Computed values

Q: What does PBEsol on HSE06 geometries give for the C–Sc complex (C_{i}–Sc_{Si}) in 4H-SiC (4H polytype, charge 0, spin 1/2, on the quasi-cubic site of Si, about Cs symmetry, nucleus: C with 4 Si at 1.87 to 1.89 Å, 3.01 Å from the atom with the most spin, mean of 2 alike)?
A: The isotropic ¹³C hyperfine coupling constant is 14.6 MHz, the dipolar ¹³C hyperfine coupling constant T (A∥ = a_iso + 2T) is 1.90 MHz and the atomic spin population (Voronoi partitioning) is 0.019 electrons.